Computed values

When the (110) surface of B2 IrAl (Pm-3m) (8.5 Å film) is calculated with DFT-PBE (remark: doubtful: it includes the strain energy of another functional's geometry), the specific surface energy is 2.03 J m⁻². We ran DFT-PBEsol on a (100)-oriented surface of monoclinic ordered Hf0.5Ti0.5O2 (C2/m) (15.1 Å thick film) and found that its specific surface energy is 1.07 J m⁻². We ran DFT-r2SCAN on a (110)-oriented surface of cubic LiRuGa2 (Fm-3m) (8.6 Å thick film) (remark: doubtful: it includes the strain energy of another functional's geometry) and found that its specific surface energy is 1.07 J m⁻². When a (110)-oriented surface of PtSn4-type IrSn4 (5.6 Å thick film) is calculated with DFT-PBE, the specific surface energy is 0.49 J m⁻². We ran MACE-MPA-0 (machine-learned potential) on the (101) surface of CoNiSi4 (P4/mmm) (12.3 Å film) and found that its specific surface energy is 1.34 J m⁻². We ran DFT (LDA) on a (10-11)-oriented surface of trigonal LaAl2Pb2 (P-3m1) (3.6 Å thick film) and found that its specific surface energy is 0.79 J m⁻². When a (010)-oriented surface of orthorhombic Fe2Ni (Immm) (8.4 Å thick film) is calculated with DFT-PBEsol, the specific surface energy is 2.72 J m⁻². When a (010)-oriented surface of orthorhombic ordered TaAs0.5P0.5 (Imm2) (5.1 Å thick film) is calculated with DFT-r2SCAN (remark: doubtful: it includes the strain energy of another functional's geometry), the specific surface energy is 2.75 J m⁻². We ran DFT (LDA) on a (10-11)-oriented surface of rhombohedral GaAlO3 (R-3) (12.2 Å thick film) (remark: doubtful: it includes the strain energy of another functional's geometry) and found that its specific surface energy is 2.34 J m⁻². We ran DFT-PBEsol on a (001)-oriented surface of rutile VO2 (5.4 Å thick film) (remark: doubtful: it includes the strain energy of another functional's geometry) and found that its specific surface energy is 1.31 J m⁻². When the (001) surface of AgCuSn (I4/mmm) (19.2 Å film) is calculated with DFT-PBEsol (remark: doubtful: it includes the strain energy of another functional's geometry), the specific surface energy is 0.62 J m⁻². When the (11-20) surface of BaSi2 (P6/mmm) (10.2 Å film) is calculated with DFT-PBE (remark: doubtful: it includes the strain energy of another functional's geometry), the specific surface energy is 0.32 J m⁻². We ran DFT-PBEsol on a (110)-oriented surface of chalcopyrite AgInTe2 (4.5 Å thick film) and found that its specific surface energy is 0.27 J m⁻². When a (100)-oriented surface of monoclinic TiWGe2Si2 (C2) (6.2 Å thick film) is calculated with MACE-MPA-0 (machine-learned potential), the specific surface energy is 1.52 J m⁻². We ran MACE-MPA-0 (machine-learned potential) on a (010)-oriented surface of marcasite CrSb2 (16.9 Å thick film) and found that its specific surface energy is 0.67 J m⁻². We ran DFT-PBEsol on the (100) surface of LaSbTe (P4/nmm) (10.9 Å film) and found that its specific surface energy is 0.93 J m⁻². We ran PW91 on the (11-20) surface of CuPt-ordered InGaAs2 (R3m) (8.3 Å film) (remark: doubtful: it includes the strain energy of another functional's geometry) and found that its specific surface energy is 0.44 J m⁻². When a (010)-oriented surface of monoclinic TaNbO5 (P21/m) (9.6 Å thick film) is calculated with DFT-PBE (remark: doubtful: it includes the strain energy of another functional's geometry), the specific surface energy is 0.67 J m⁻². We ran DFT-PBE on a (010)-oriented surface of orthorhombic Lu2YN3 (Immm) (7.2 Å thick film) and found that its specific surface energy is 1.10 J m⁻². When a (110)-oriented surface of tetragonal Ga2SbBi (I-42d) (8.9 Å thick film) is calculated with PET-MAD-S 1.6+D3(BJ) (machine-learned potential), the specific surface energy is 0.60 J m⁻². When the (001) surface of beta-FeB (Pnma) (4.0 Å film) is calculated with DFT-PBE (remark: doubtful: it includes the strain energy of another functional's geometry), the specific surface energy is 2.56 J m⁻². We ran MACE-MPA-0 (machine-learned potential) on the (100) surface of FePdAs2Se2 (P21) (11.7 Å film) and found that its specific surface energy is 0.67 J m⁻². When a (001)-oriented surface of monoclinic Ni3In2Sb2 (C2/m) (15.4 Å thick film) is calculated with DFT-PBE, the specific surface energy is 0.83 J m⁻². We ran DFT-PBE on the (100) surface of AlGaN2 (Pca21) (8.2 Å film) and found that its specific surface energy is 1.82 J m⁻².